DFT results

r2SCAN+rVV10 with HSE06 band edges predicts that P42/nmc HgI2 (001)/P-3m1 Er2O2Se (0001) (remark: 4f levels left out) has a valence band offset ΔEv (positive if lower in the substrate) of -1.54 eV and a conduction band offset ΔEc (positive if lower in the substrate) of -2.74 eV. r2SCAN+rVV10 with HSE06 band edges predicts that R-3m NaYS2 (0001)/F-43m AlAs (111)A, coincidence cell 3 has a valence band offset ΔEv (positive if lower in the substrate) of -2.31 eV and a conduction band offset ΔEc (positive if lower in the substrate) of -1.11 eV. r2SCAN+rVV10 with HSE06 band edges gives R-3m NaHoS2 (0001)/Immm Rb2PtS2 (011) (remark: 4f levels left out) a valence band offset ΔEv (positive if lower in the substrate) of -1.07 eV and a conduction band offset ΔEc (positive if lower in the substrate) of -0.373 eV. r2SCAN+rVV10 with HSE06 band edges gives F-43m GaP (110)/P-4m2 InGaSb2 (100) [zincblende (110)] a valence band offset ΔEv (positive if lower in the substrate) of -0.958 eV and a conduction band offset ΔEc (positive if lower in the substrate) of 1.14 eV. r2SCAN+rVV10 with HSE06 band edges predicts that R-3m Bi2Te3 (0001)/Pm-3m SrTiO3 (110) has a valence band offset ΔEv (positive if lower in the substrate) of 1.75 eV and a conduction band offset ΔEc (positive if lower in the substrate) of -1.33 eV. r2SCAN+rVV10 with HSE06 band edges predicts that R-3m NaInSe2 (10-14)/F-43m ZnTe (110) has a valence band offset ΔEv (positive if lower in the substrate) of -1.17 eV and a conduction band offset ΔEc (positive if lower in the substrate) of -1.42 eV. r2SCAN+rVV10 with HSE06 band edges gives Fm-3m Mg2Ge (111)/Fd-3m Si (111) a valence band offset ΔEv (positive if lower in the substrate) of 0.231 eV and a conduction band offset ΔEc (positive if lower in the substrate) of -0.464 eV. r2SCAN+rVV10 with HSE06 band edges predicts that R-3 MgPdF6 (0001)/R-3c Al2O3 (0001), coincidence cell 2 has a valence band offset ΔEv (positive if lower in the substrate) of -2.32 eV and a conduction band offset ΔEc (positive if lower in the substrate) of -6.28 eV. r2SCAN+rVV10 with HSE06 band edges predicts that C2/m Ga2O3 (100)/Pm-3m BaSnO3 (100) has a valence band offset ΔEv (positive if lower in the substrate) of -0.722 eV and a conduction band offset ΔEc (positive if lower in the substrate) of 0.861 eV. r2SCAN+rVV10 with HSE06 band edges gives F-43m ScPdSb (110)/F-43m AlAs (110) a valence band offset ΔEv (positive if lower in the substrate) of 1.25 eV and a conduction band offset ΔEc (positive if lower in the substrate) of -0.328 eV. r2SCAN+rVV10 with HSE06 band edges gives Pnnm FeP2 (101)/F-43m ZnSe (100) a valence band offset ΔEv (positive if lower in the substrate) of 0.442 eV and a conduction band offset ΔEc (positive if lower in the substrate) of -0.285 eV. r2SCAN+rVV10 with HSE06 band edges predicts that P21/c La2Si2O7(011) on Fm-3m MgSe(100) has a valence band offset ΔEv (positive if lower in the substrate) of -3.26 eV and a conduction band offset ΔEc (positive if lower in the substrate) of 1.16 eV. r2SCAN+rVV10 with HSE06 band edges gives P-4m2 HgCdTe2 (100) [zincblende (110)]/I-42d CuInS2 (110) a valence band offset ΔEv (positive if lower in the substrate) of 0.177 eV and a conduction band offset ΔEc (positive if lower in the substrate) of -0.579 eV. r2SCAN+rVV10 with HSE06 band edges predicts that Fm-3m KCl (100)/R-3m Bi2GeTe4 (0001) has a valence band offset ΔEv (positive if lower in the substrate) of -2.27 eV and a conduction band offset ΔEc (positive if lower in the substrate) of 3.98 eV. r2SCAN+rVV10 with HSE06 band edges predicts that Pnma BaSi2O5 (100)/P212121 BaSiO3 (001) has a valence band offset ΔEv (positive if lower in the substrate) of -0.202 eV and a conduction band offset ΔEc (positive if lower in the substrate) of 0.0192 eV. r2SCAN+rVV10 with HSE06 band edges gives I-42d CdSnAs2 (101)/Pm-3m KHgF3 (110) a valence band offset ΔEv (positive if lower in the substrate) of 1.37 eV.